Calculated properties

1. HfO2 in Pca21, La on Hf's site next to Y on Hf's site, charge -1, spin 1/2, about C1 symmetry, nucleus: Hf with 7 O at 2.03 to 2.27 Å, 2.06 Å from the atom with the most spin: PBEsol on HSE06 geometries (remark: this charge is never the stable one; the electron may be partly the host's own) N↑ − N↓ in the atom's Voronoi cell -0.010 electrons
2. polar o-HfO$_2$ with 6.25% of the cations replaced by Er and 1.56% of the O sites left vacant as compensation, (111) film at 0% biaxial strain, one quasi-random Hf30Er2O63 cell, uniform polarization reversal with oxygen crossing the cation planes, through Pbcm: r²SCAN (remark: the same calculation in r2SCAN+rVV10 missed its lab check; real films switch at far lower fields) intrinsic coercive field from the maximum slope of the switching path, forward 19.7 MV/cm, E$_c$ (intrinsic, max. path slope, backward) 19.2 MV/cm
3. AlN(0001), with three F for every four top Al atoms, C atom (in C2H6Ga; bonded to 3 H and Ga) of reacted GaMe3 (split into C2H6Ga (on Al and F) and CH3 (on Al)), coverage 1.00 per nm²: r2SCAN ΔSCF on r2SCAN+rVV10 geometries (remark: its lab check passed, but had no case like this; the slab has an unscreened polarization field; the slab's own field lowers the top's lines by roughly 0.55 eV against the substrate's; other products may be lower) C 1s binding energy (referenced to the vacuum level of the adsorbate-free surface, calibrated to one measured line) 289.92 eV
4. the gas-phase protolysis TaI5 + CH3CH2OH → Ta(CH3CH2O)I4 + HI: PBE0-D3(BJ)//ωB97X-D3(BJ) (remark: the same calculation in ωB97M-V missed its lab check on activation energies) ΔH‡ (298 K, singlet path, vs. separated reactants) -10.6 kJ/mol
5. 4H-SiC in P6$_3$mc, Mg replacing Si paired with P replacing C, in its lowest form at each charge: DD-r2SCAN (remark: not checked against measurements) acceptor ionization energy (0/−) 1.08 eV, ∂(ε(0/-1) − E$_{VBM}$)/∂P 3 meV/GPa, pressure dependence of the (0/-1) level depth below E$_C$, d(E$_C$ − E$_T$)/dP 0 meV/GPa
6. vacancy-compensated layered hexagonal Zn$_{0.67}$Mg$_{0.33}$O (buckling fixed at zero, 4.17 cation% Li, 2.08% of O sites vacant), stress-free, one quasi-random Zn30Mg16Li2O47 cell: PBEsol (remark: not checked against measurements) lattice parameter a 3.453 Å, unit-cell parameter c 4.334 Å
7. Zn at the W(001)/TiN(001) coincidence interface, one solute atom per 0.80 nm², matched at 8:9 surface cells, rotated by 45°, TiN strained by -0.2% and -0.2%: r²SCAN (remark: not checked against measurements; an idealized interface, with no sites tried inside the TiN) E$_{seg}$^FS, solute from a bulk substitutional site in W to the W fracture surface (negative = binding) -2.81 eV
8. θ-Al$_2$O$_3$, Mg replacing Al paired with Mg replacing Al, in its lowest form at each charge: DD-r2SCAN (remark: not checked against measurements) relaxation volume ΔV$_{rel}$ of the 0 charge state 12.3 Å^3
9. a Ga vacancy near the interface of Al2SiO5 on GaN(0001), 3.5 Å into the GaN from interface 1, the Ga face, (0001), of GaN against Al2SiO5, at a site bonded to 4 N: HSE06 (remark: one site in one model) integrated spin density in charge state -1 2 μB, minimum N–N distance across the vacancy (q = -1) 3.47 Å, largest Hirshfeld-projected spin on any one atom, an N atom, charge state -1 0.74 μB
10. Ni2Al3 in P-3m1, I migration by the interstitial mechanism, at rest I takes a site of Al and pushes that atom out: RPBE on rescaled r2SCAN geometries (remark: not checked against measurements; the lowest interstitial has a host atom off its site, which may take a high barrier to reach; in the undisturbed crystal it would dissolve less, bind to vacancies much more strongly and perhaps move faster; reaching this path from the most stable site may cost more) migration energy for three-dimensional diffusion excluding zero-point energy 1.19 eV, migration energy E$_m$ for three-dimensional diffusion including r2SCAN ZPE 1.18 eV
11. amorphous In-Ga-Zn-O (In:Ga:Zn = 1:2:1), In atom (bonded to 5 O at 2.08 to 2.32 Å), defect-free, quenched sample 5: LAK on r2SCAN geometries (remark: such values missed their lab check, which had only other elements; a learned potential made the glass; the sign means little, as η is near 1) ¹¹⁵In nuclear quadrupole coupling constant (C_Q) -188 MHz
12. polar o-HfO$_2$ with 6.25% of the cations replaced by Ba and 3.12% of the O sites left vacant as compensation, (111) film at -2% biaxial strain, one quasi-random Hf30Ba2O62 cell: r2SCAN+rVV10 (remark: not checked against measurements) calculated VBM–CBM gap (counting any defect levels) 4.38 eV